Calculated properties

## clean TiN(100) versus NH₂/NH-terminated amorphous Si₃N₄ (4.3 and 4.3 nm⁻², respectively), initial uptake of tris(cyclopentadienyl)lanthanum with no inhibitor, precursor supplied at 10 Pa
transition-state theory on rev-vdW-DF2//r2SCAN+rVV10 (no better than guessing on published processes) results
remark: this method missed its lab check on sticking probabilities; first steps on ideal surfaces, not a film's selectivity; one patch of a glass that a learned potential made; the limits are for a further step that takes 1 s or no time; the slab has a lower form; this approach missed its lab check on selectivity; uptake on TiN(100) may be too high
lower limit of log10 of the uptake rate on TiN(100) over that on Si3N4 (150 °C): -6.1
lower limit of log10 of the uptake rate on TiN(100) over that on Si3N4 (250 °C): -5.1
lower limit of log10 of the uptake rate on TiN(100) over that on Si3N4 (350 °C): -4.2
upper limit of log10 of the uptake rate on TiN(100) over that on Si3N4 (150 °C): 0.2
upper limit of log10 of the uptake rate on TiN(100) over that on Si3N4 (250 °C): 0.8
upper limit of log10 of the uptake rate on TiN(100) over that on Si3N4 (350 °C): 1.1